DFT results

Li5Al4 [C2/m], substitutional Zn on the Al site (next to 3 Al and 11 Li), sublattice concentration 1/32 / PET-MAD-S 1.6 (machine-learned potential) / substitution energy E_sub -0.18 eV
ordered Hf0.5Zr0.5O2 [Pban], substitutional Y on the Zr site, sublattice concentration 1/4 / PBEsol / substitution energy E_sub 2.16 eV
YNbSi4 [C2], substitutional Sc on the Nb site, sublattice concentration 1/5 / PET-MAD-S 1.6 (machine-learned potential) / substitution energy E_sub -0.42 eV
Pt [Fm-3m], Cu substituting for Pt, 1 in 27 / r2SCAN+SOC (remark: doubtful: it includes the strain energy of another functional's geometry) / substitution energy E_sub -0.49 eV
Al6AsP2Sb3 [Cm], substitutional Sn on the As site, sublattice concentration 1/4 / SevenNet-l3i5 (machine-learned potential) / substitution energy E_sub 1.16 eV
ordered Mg0.5Zn0.5Se [P3m1], substitutional Cu on the Zn site, sublattice concentration 1/9 / PBE / substitution energy E_sub 1.79 eV
MgPb2 [P-6m2], Bi substituting for Pb (next to 6 Mg and 6 Pb), 1 in 16 / PET-OMAD-S (machine-learned potential) / substitution energy E_sub -0.07 eV
wurtzite carborundum, substitutional In on the Si site, sublattice concentration 1/18 / PBEsol / substitution energy E_sub 4.27 eV